Simulation summary

Crystal; Space group; Method; Shear modulus [GPa]; Young's modulus [GPa]
TiTa2CN2; P6_3/mmc; r²SCAN; 225; 550
La3MgO; Pm-3m; r2SCAN+rVV10; 35; 89
CsRu4Ga2Sb2; P4/mmm; GGA-PBEsol; 35; 87
TaSiTe; P4/nmm; r2SCAN+rVV10; 36; 90
Cs6Pb5GaBr18; P-1; r2SCAN+rVV10; 7; 18
RhOs3Te8; R-3; r²SCAN; 88; 214
RaSr2(O2)3; P-1; r²SCAN; 39; 100
Cr2VBO6; P2_1/c; r²SCAN; 114; 290
Rb2Sr2GeNb2O10; I4/mmm; r²SCAN; 57; 143
MgBe2Te2Se; P3m1; r2SCAN+rVV10; 29; 74
full-Heusler Fe2VGa; -; r²SCAN; 97; 242
Yb6Cu22Zn; Fm-3m; r²SCAN; 43; 111
CoRu15Si16; Fm-3m; r²SCAN; 106; 281
LiCuCdSiSe2S2; C2; r2SCAN+rVV10; 23; 61
Y2W3O12; C2/c; r2SCAN+U; 39; 100
CuMnVO4; Cmcm; r2SCAN+U; 43; 114